Computed values

[HSE06] bixbyite In2O3, substitutional Mg impurity at the In site complexed with an O vacancy (Mg(In)–V(O)), charge +2, spin 1/2, on the In site with 6 O at a mean 2.19 Å, about C1 symmetry, nucleus: In with 6 O at 2.15 to 2.26 Å, 2.26 Å from the atom with the most spin: CQ(¹¹⁵In) = 145 MHz, ηQ = 0.56, site spin magnetisation (Voronoi-cell integration) = -0.004 electrons, s-orbital spin population in the atom's PAW sphere = -0.002 electrons, p-orbital spin population in the atom's PAW sphere = -0.004 electrons
[r2SCAN on HSE06 geometries] InGaZnO4 (P2/m), vacancy of O next to a vacancy of Zn, Ga and Zn ordered in rows, charge +1, spin 1/2, on the O site with 2 Ga and 2 Zn at a mean 1.99 Å, about C1 symmetry, nucleus: In with 6 O at 2.12 to 2.23 Å, 2.22 Å from the atom with the most spin: CQ(¹¹⁵In) = 169 MHz, site spin magnetisation (Voronoi-cell integration) = -0.004 electrons